compound & symmetry & system & theory & remark & result \\
\hline
SiO2(101) (α-cristobalite, 4.9 single silanols/nm²) & - & band of the Si-O stretch of OH bonded to Si (mixed with the motion of the slab's own bonds; one mode per cell) at the reacting site after the step O-HfCl3* + H2 → O-HfHCl2* + HCl (earlier: HfCl4 binds at O-H and loses Cl as HCl), computational cell 1.6 nm² in area & HSE06-D3(BJ) & not checked against measurements; the product may have lower forms & infrared intensity per cell for polarization perpendicular to the surface 24 km/mol \\
tantalum nitride & P-62m, #189 & Y diffusion via vacancies, substitutional on the Ta site, paired with V_Ta & PBEsol on r²SCAN geometries & the same calculation in r2SCAN missed its lab check; may not be converged with the cell's size & activation energy for diffusion with a frozen-in vacancy concentration 3.98 eV \\